DFT results

crystal & functional & remark & result \\
\hline
InGaSb$_{2}$ (001) [zincblende (100)]/Ba$_{2}$PdF$_{6}$ (100) heterojunction & r2SCAN+rVV10 with HSE06 band edges & - & E$_{v}$(InGaSb$_{2}$) - E$_{v}$(Ba$_{2}$PdF$_{6}$) 3.05 eV; E$_{c}$(InGaSb$_{2}$) - E$_{c}$(Ba$_{2}$PdF$_{6}$) -0.86 eV \\
Fm-3m Tl2PtCl6(100) on P21/c Ag2SiS3(001) & r2SCAN+rVV10 with HSE06 band edges & - & E$_{v}$(Tl$_{2}$PtCl$_{6}$) - E$_{v}$(Ag$_{2}$SiS$_{3}$) -1.19 eV; E$_{c}$(Tl$_{2}$PtCl$_{6}$) - E$_{c}$(Ag$_{2}$SiS$_{3}$) -1.14 eV \\
t-ZrO$_{2}$ (101)/SiB$_{3}$ (110) heterojunction & r2SCAN+rVV10 with HSE06 band edges & - & E$_{v}$(ZrO$_{2}$) - E$_{v}$(SiB$_{3}$) -3.32 eV; E$_{c}$(ZrO$_{2}$) - E$_{c}$(SiB$_{3}$) 0.18 eV \\
CaO (100)/PbBrF (001) heterojunction & r2SCAN+rVV10 with HSE06 band edges & - & E$_{v}$(CaO) - E$_{v}$(PbBrF) 2.42 eV \\
I-42d MgGeP2(100) on F-43m AlP(100), fit 2 & r2SCAN+rVV10 & not checked against measurements & E$_{v}$(MgGeP$_{2}$) - E$_{v}$(AlP) 0.18 eV; E$_{c}$(MgGeP$_{2}$) - E$_{c}$(AlP) -0.01 eV \\
4H SiC (10$\bar{1}$0)/CsAgO (100) heterojunction & r2SCAN+rVV10 with HSE06 band edges & - & E$_{v}$(SiC) - E$_{v}$(CsAgO) 0.17 eV; E$_{c}$(SiC) - E$_{c}$(CsAgO) 0.58 eV \\
V$_{2}$O$_{5}$ (001)/Th$_{2}$N$_{2}$Te (101) heterojunction & r2SCAN+rVV10 with HSE06 band edges & - & E$_{v}$(V$_{2}$O$_{5}$) - E$_{v}$(Th$_{2}$N$_{2}$Te) -2.91 eV; E$_{c}$(V$_{2}$O$_{5}$) - E$_{c}$(Th$_{2}$N$_{2}$Te) -2.12 eV \\
I41/amd TiO2(101) on Cmcm Ta3N5(001) & r2SCAN+rVV10 with HSE06 band edges & - & E$_{v}$(TiO$_{2}$) - E$_{v}$(Ta$_{3}$N$_{5}$) -1.58 eV; E$_{c}$(TiO$_{2}$) - E$_{c}$(Ta$_{3}$N$_{5}$) -0.22 eV \\
P21/m HfSe3(001) on R-3m Th3N4(01-15) & r2SCAN+rVV10 with HSE06 band edges & - & E$_{v}$(HfSe$_{3}$) - E$_{v}$(Th$_{3}$N$_{4}$) 0.01 eV; E$_{c}$(HfSe$_{3}$) - E$_{c}$(Th$_{3}$N$_{4}$) -1.40 eV \\
Pa-3 RuTe2(111) on R-3m Al4C3(0001) & r2SCAN+rVV10 with HSE06 band edges & - & E$_{v}$(RuTe$_{2}$) - E$_{v}$(Al$_{4}$C$_{3}$) -0.38 eV; E$_{c}$(RuTe$_{2}$) - E$_{c}$(Al$_{4}$C$_{3}$) -1.82 eV \\
LaSeF (0001)/SrZn$_{2}$As$_{2}$ (0001) heterojunction & r2SCAN+rVV10 with HSE06 band edges & - & E$_{v}$(LaSeF) - E$_{v}$(SrZn$_{2}$As$_{2}$) -0.41 eV; E$_{c}$(LaSeF) - E$_{c}$(SrZn$_{2}$As$_{2}$) 0.95 eV \\
CuInS$_{2}$ (110)/orthorhombic perovskite BaTiO$_{3}$ (010) heterojunction & r2SCAN+rVV10 with HSE06 band edges & - & E$_{v}$(CuInS$_{2}$) - E$_{v}$(BaTiO$_{3}$) 2.37 eV; E$_{c}$(CuInS$_{2}$) - E$_{c}$(BaTiO$_{3}$) 0.04 eV \\
Cc Ga2Se3(010) on Pnma YF3(010) & r2SCAN+rVV10 with HSE06 band edges & - & E$_{v}$(Ga$_{2}$Se$_{3}$) - E$_{v}$(YF$_{3}$) 5.29 eV; E$_{c}$(Ga$_{2}$Se$_{3}$) - E$_{c}$(YF$_{3}$) -2.97 eV \\
BeS (110)/BAs (110) heterojunction & r2SCAN+rVV10 with dielectric-dependent hybrid r2SCAN band edges & - & E$_{v}$(BeS) - E$_{v}$(BAs) -2.90 eV \\
I41/amd YPO4(100) on Pnma SrZnO2(001) & r2SCAN+rVV10 with HSE06 band edges & - & E$_{v}$(YPO$_{4}$) - E$_{v}$(SrZnO$_{2}$) -0.31 eV; E$_{c}$(YPO$_{4}$) - E$_{c}$(SrZnO$_{2}$) 3.70 eV \\
HgCdTe$_{2}$ (001) [zincblende (100)]/CdTe (100) heterojunction & r2SCAN+rVV10 & not checked against measurements & E$_{v}$(HgCdTe$_{2}$) - E$_{v}$(CdTe) 0.20 eV; E$_{c}$(HgCdTe$_{2}$) - E$_{c}$(CdTe) -0.67 eV \\